DFT results

Task: estimate the PW91 result for HgGa2S4 (mercury gallium sulfide) (Ama2) (remark: doubtful: it includes the strain energy of another functional's geometry).
Answer: energy relative to the I-4 order 47.47 meV/atom

Q: What does HSEsol give for Ag2AlGaS4 (Ama2) (remark: doubtful: it includes the strain energy of another functional's geometry)?
A: The energy relative to the I-4 order is 102.7 meV/atom.

Q: What does PBEsol+D3(BJ) give for MgAg2SiTe4 (Aem2) (remark: doubtful: it includes the strain energy of another functional's geometry)?
A: The energy relative to the I-4 order is 71.86 meV/atom.

Task: estimate the PBE result for AsIn4PSb2 (Ama2) (remark: doubtful: it includes the strain energy of another functional's geometry).
Answer: energy relative to the I-4 order 7.243 meV/atom

Q: What does B3LYP give for AlGaIn2N4 (Aem2) (remark: doubtful: it includes the strain energy of another functional's geometry)?
A: The energy relative to the I-4 order is 8.344 meV/atom.

Q: What does PET-OMAD-S (machine-learned potential) give for ZnAl2Se4 (zinc aluminum selenide) (Fmm2)?
A: The energy relative to the I-4 order is 6.098 meV/atom.

Task: estimate the vdW-DF result for Be2N4SiSn (Aem2) (remark: doubtful: it includes the strain energy of another functional's geometry).
Answer: energy relative to the I-4 order 45.62 meV/atom

Task: estimate the r2SCAN result for AlBiLaO6Sc (P4/n) (remark: doubtful: it includes the strain energy of another functional's geometry).
Answer: energy relative to the I-4 order 4.968 meV/atom

Task: estimate the PET-MAD-S 1.6 (machine-learned potential) result for CdIn2Se4 (Aem2).
Answer: energy relative to the I-4 order 11.87 meV/atom

Task: estimate the LDA result for Cu2ZnSnSe4 (copper zinc tin selenide) (Fmm2).
Answer: energy relative to the I-4 order 4.291 meV/atom

Q: What does PBEsol give for HgIn2Te4 (Ama2)?
A: The energy relative to the I-4 order is 13.08 meV/atom.

Task: estimate the PBE+D3(BJ) result for As2Ga4NP (Fmm2) (remark: doubtful: it includes the strain energy of another functional's geometry).
Answer: energy relative to the I-4 order 23.84 meV/atom

Task: estimate the PBEsol result for ZnGa2S4 (zinc gallium sulfide) (P1).
Answer: energy relative to the I-4 order 17.14 meV/atom

Q: What does LDA give for ZnIn2S4 (indium zinc sulfide) (Ama2) (remark: doubtful: it includes the strain energy of another functional's geometry)?
A: The energy relative to the I-4 order is 13.81 meV/atom.

Task: estimate the RPBE result for CdIn2Te4 (cadmium indium telluride) (Ama2) (remark: doubtful: it includes the strain energy of another functional's geometry).
Answer: energy relative to the I-4 order 10.58 meV/atom

Q: What does LAK give for LiMnPO4 (LMP) (P-421m) (remark: not the ground state; doubtful: it includes the strain energy of another functional's geometry)?
A: The energy relative to the I-4 order is 37.35 meV/atom.